With r²SCAN+rVV10, we obtain for monoclinic MgWO$_4$ (biaxial ε$_∥$ = +1%, (001) plane) a calculated band gap E$_g$ of 3.71 eV. Experimentally, unstrained MgWO4 (wolframite, P2/c) has a band gap of 4.06 eV (direct, optical absorption). With BEEF-vdW, we obtain for La$_2$CdZnBi$_2$O$_2$ (P-4m2) a calculated band gap E$_g$ of 0.23 eV. Calculations on Co5GaAl4 (P4/mmm) with HSE06 yield a calculated band gap E$_g$ of 0.00 eV. With HSE06, we obtain for Cs2MnF2Br4 (I4/mmm) a calculated band gap E$_g$ of 0.91 eV. With M08-SO, we obtain for C$_{14}$H$_{24}$N$_2$NiO$_{15}$P$_4$ (C2/c) (at a pressure of 1 GPa) a calculated band gap E$_g$ of 6.58 eV. Calculations on Ga$_6$SeTe$_8$ (P3m1) (keeping the Sb$_6$SeTe$_8$ lattice) with rev-vdW-DF2 yield a calculated band gap E$_g$ of 0.00 eV. With HISS, we obtain for TaZrSe$_2$ (P6$_3$/mmc) a calculated band gap E$_g$ of 0.00 eV. Calculations on Nb2Sn3S10 (C2/m) with r²SCAN+D3(BJ) yield a calculated band gap E$_g$ of 0.18 eV.